Simulation summary

| Compound | Case | Theory | Lattice parameter a [Å] | Length of lattice vector b [Å] | Lattice parameter c [Å] | ΔV_atom/V_atom [%] |
|---|---|---|---|---|---|---|
| anticotunnite lithia | iridium-on-lithium substitution (4-fold site), 1 out of 32 | HSE06 | 5.301 | 3.121 | 5.893 | 7.561 |